YSc2InN4 in I-4m2, tetragonal, Sn_In, site fraction 1/4 by r2SCAN => calculated widest gap near the Fermi level 0.865 eV, calculated gap between filled and empty levels 0.000 eV
AlGaV2Se8 in C2, monoclinic by PBEsol => mean distance from Ga to its 4 nearest neighbours 2.425 Å, mean distance from Al to its 4 nearest neighbours 2.407 Å
Ge2SiC in P3m1, trigonal, neutral Si_Ge (next to 3 C and 1 Si), supercell of 36 atoms by PBE => mean outward shift of the defect site's first shell of neighbours -0.097 Å, largest shift of a host atom 0.106 Å
Mg2TiGeO6 in R3, rhombohedral, neutral v_Mg (site 2 of 2), supercell of 40 atoms by r2SCAN => net spin moment of the cell 2 μB, largest spin moment on one atom 0.326 μB
MoOS in P4/nmm, tetragonal by PBE+D3(BJ) => formation energy -0.90 eV per atom
AuInSn in R-3m, (0001) surface, 15.3 Å film by PBEsol => density of states within about 0.2 eV of the Fermi level 0.417 states/eV per atom
HInO2 (100) surface in Pmn21, orthorhombic, t_film = 4.9 Å by HSE06@PBE => electron affinity 4.30 eV
ReSTe in R3m, rhombohedral, sheet, 1-layer-thick film by LDA => density of states within about 0.2 eV of the Fermi level 0.747 states/eV per atom
Ti3MoSi2C6 in C2, (100) surface, 4.8 Å film by r2SCAN => mean distance to the nearest neighbour 1.864 Å, distance between the film's outermost nuclei 3.314 Å, shortest distance between two atoms 1.795 Å
NiAg, (110) film, about 8 Å thick by WC => calculated band gap 0.00 eV
Hf4TiC5 in C2/m, Sc substituting for Hf (site 2 of 2), 1 in 12 by PBEsol => density of states within about 0.4 eV of the Fermi level 0.172 states/eV per atom
face-centered cubic Pd (110) surface, t_film = 8.2 Å by LDA => work function 5.08 eV; vs expt.: work function 5.2 eV (single crystal, (110) face, photoemission)
MnPtSe3S, sheet by WC (remark: doubtful) => electron affinity 5.26 eV
TaNb2Al9 in Immm by r2SCAN => lattice constant a 3.832 Å, lattice constant b 8.545 Å, lattice constant c 11.49 Å, density 5.380 g/cm³, mean distance to the nearest neighbour 2.708 Å, shortest distance between two atoms 2.707 Å
Ga2TeSe in P3m1, trigonal, sheet, 1-layer-thick film by PBEsol+D3(BJ) (remark: doubtful) => electron affinity 4.02 eV
Ga2AlAs3 in P1, triclinic, neutral Ga_Al (site 1 of 2), 24-atom supercell, referenced to the pure elements by PBEsol => formation energy 0.25 eV
CrPtTe4 (10-10) surface in P-3m1, trigonal, t_film = 10.3 Å by PBEsol => work function 4.94 eV
GaAlO3 (0001) surface in R-3, rhombohedral, t_film = 17.7 Å by PBE (remark: doubtful: it includes the strain energy of another functional's geometry) => surface energy 1.29 J/m²
L10 AuCu (110) surface, t_film = 12.1 Å by PBE+D3(BJ) (remark: doubtful) => density of states within about 0.2 eV of the Fermi level 0.252 states/eV per atom
B6P5N in Cm, Ge substituting for B (site 4 of 4), 1 in 24 by r2SCAN => lattice constant a 5.439 Å, lattice constant b 9.378 Å, lattice constant c 5.401 Å, mean distance from the doped site to its nearest neighbour 2.018 Å, change in volume per atom 2.442 %
CsRb4Ca2As3 in I4/mmm, tetragonal by r2SCAN => formation energy -0.73 eV per atom
TiSi3C4 (11-20) surface in P3m1, trigonal, t_film = 7.8 Å by HSE06 => electron affinity 3.73 eV
rutile HfO2 (100) surface, t_film = 12.1 Å by HSE06@PBE => calculated smallest direct gap 5.887 eV; vs expt.: bulk HfO2 (phase not stated): smallest direct gap 5.9 eV
TaNbN2 in Pc by PBEsol => volume 10.7 Å³ per atom